First-principles data

According to HSE06 with spin-orbit coupling where it matters, at 300 K, RaAgAuGeS4 [P21212, no. 18] has a density-of-states mass of the holes in HSE06 of 1.13 mₑ.